Simulation summary

β-MoB | WC | density of electronic states g(E) within roughly 0.2 eV on either side of the Fermi level: 0.456 states/eV per atom | mean magnitude of the group velocity on the Fermi surface: 5.748 10⁵ m/s
Ni₂GeSi(001) surface (space group #11), film 5.7 angstroms in thickness | DFT (PBEsol) | density of electronic states g(E) within roughly 0.2 eV on either side of the Fermi level: 0.558 states/eV per atom